First-principles data

SnC9Si2 [P-4m2], +2.4% uniaxial strain along [110] by HSE06 hybrid DFT (remark: doubtful) -> calculated E$_g$ (direct) 0.882 eV
TaSn$_2$PtS$_8$ [P2/m], (001) biaxial strain, ε = +0.5% by rev-vdW-DF2 -> volume 21.4 Å³ per atom
Co$_3$Fe$_2$Pt [P3m1] by HISS -> electronic density of states near the Fermi level (within about 0.2 eV) 0.339 states/eV per atom, spin polarisation in the vicinity of the Fermi level -35.39 %, largest local magnetic moment (spin contribution) 3.422 μ_B
TaZrSe$_2$ [P6$_3$/mmc] by rev-vdW-DF2 -> electronic density of states near the Fermi level (within about 0.2 eV) 0.992 states/eV per atom
AlS$_2$ [P$\bar{1}$] by r²SCAN+D3(BJ) -> compression modulus 24 GPa
PbAuF$_5$ [P$\bar{1}$] by SevenNet-0 (machine-learned potential) (remark: doubtful: it relaxed to a cell whose proportions differ from the given one's by over 8%) -> compression modulus 12 GPa
ZrCr$_2$Se$_8$ [P$\bar{3}$m1] by rVV10 -> formation energy from the elements -0.22 eV per atom
HfPtS3Te [P3m1], +3% uniaxial strain along [0001] by DFT-LDA (remark: doubtful: the gap is so narrow that the bands may be crossed or inverted) -> calculated bandgap 0.05 eV
CoFeBi2O8 [Cmmm], +2.25% biaxial strain in the (100) plane, other dimensions held by r2SCAN meta-GGA -> electronic density of states near the Fermi level (within about 0.4 eV) 0.242 states/eV per atom, spin polarisation in the vicinity of the Fermi level -19.63 %, largest local magnetic moment (spin contribution) 2.180 μ_B, strain energy per atom 13.72 meV atom⁻¹, direction-averaged in-plane stress σ$_{ip}$ (positive for tension) 8.307 GPa
Ti$_3$VC$_2$P$_2$ [P$\bar{3}$m1] by PET-OMat-S (machine-learned potential) -> v$_t$ (polycrystal) 5.206 km s⁻¹, θ$_D$ from elastic constants 744.9 K
In$_2$AlP$_2$As [P3m1], (0001) biaxial strain, ε = +0.8% by DFT (PBEsol) -> volume 24.8 Å³ per atom
TiV$_2$Ta$_3$Ge$_3$ [Amm2], +4.5% shear, axes [001] and [100] by PET-OMat-S (machine-learned potential) -> strain energy per atom 10.54 meV atom⁻¹, shear stress 4.787 GPa
Zr$_2$PtNiSi$_4$ [Pm] by r2SCAN meta-GGA -> volume 15.9 Å³ per atom
Ba$_2$Cu$_2$PAs [P$\bar{6}$m2] by DFT (PBEsol) -> electronic density of states near the Fermi level (within about 0.2 eV) 0.169 states/eV per atom
Ca4Ir4Ga2SiGe [I4mm] by HSE06 hybrid DFT -> calculated bandgap 0.00 eV
NaLiMgZrSe$_4$ [P2/m], uniaxial [100] strain of -1.5%, laterally clamped by revPBE0 -> calculated bandgap 2.00 eV
Ti$_2$WRu$_3$Si$_3$ [Amm2], in the unit cell of Zr$_2$WRu$_3$Si$_3$ by r2SCAN meta-GGA -> average nearest-neighbor distance 2.533 angstrom, Ti-site bond length averaged over the 11 nearest neighbours 2.848 angstrom
Ti4RuFe3 [I4/mmm], at 2 GPa by r2SCAN meta-GGA -> relative volume variation -0.932 %
Mg3Cd3Se5Te [P3m1] by HLE16 -> directionally averaged hole effective mass (harmonic mean) 0.536 m₀
SnSi$_8$C [R3m] by MACE-MPA-0 (machine-learned potential) -> G$_{VRH}$ 30.71 GPa, E$_{VRH}$ 81.76 GPa, elastic constant C$_{11}$ 124.3 GPa, elastic constant C$_{12}$ 54.36 GPa, elastic constant C$_{13}$ 54.80 GPa, elastic constant C$_{33}$ 151.6 GPa
C$_4$H$_{12}$Br$_4$CuN$_2$ [C2/c], pressurized to 6 GPa by HISS -> largest local magnetic moment (spin contribution) 0.576 μ_B
La2GeCl2 [R-3m] by rev-vdW-DF2 -> formation energy from the elements -1.81 eV per atom
MnHgTe2 [R-3m], spins parallel by r2SCAN meta-GGA -> electronic density of states near the Fermi level (within about 0.4 eV) 0.431 states/eV per atom, spin polarisation in the vicinity of the Fermi level 41.49 %, largest local magnetic moment (spin contribution) 3.847 μ_B
LiPt$_3$ [Pm$\bar{3}$m] by HSE06 hybrid DFT -> calculated bandgap 0.00 eV
W$_2$Mo$_2$Ni [P1], (001) biaxial strain, ε = +0.75% by DFT (PBEsol) (remark: doubtful: it relaxed to a cell whose proportions differ from the given one's by over 8%) -> volume 14.8 Å³ per atom
ZnIr2Ge [Fm-3m] by r2SCAN meta-GGA -> volume 13.8 Å³ per atom
Nb$_2$Mo$_3$ [C2/m] by rev-vdW-DF2 -> volume 16.4 Å³ per atom
Hf$_2$AuAl [I4/mmm] by DFT (PBEsol) -> electronic density of states near the Fermi level (within about 0.2 eV) 0.877 states/eV per atom, mean Fermi velocity ⟨v$_F$⟩ 4.258 10⁵ m/s
C20H14MnO10 [P-1] by r²SCAN+rVV10 -> calculated bandgap 0.77 eV
Hf$_2$TiSe$_3$Te$_3$ [P3m1] by rev-vdW-DF2 -> volume 26.3 Å³ per atom
NaZrPO$_5$ [C2/c], (001) biaxial strain, ε = +1.2% by DFT (PBEsol) -> CBM effective mass 1.36 m₀
Hg$_3$SeTe$_2$ [I$\bar{4}$m2] by B3LYP -> calculated E$_g$ (direct) 0.261 eV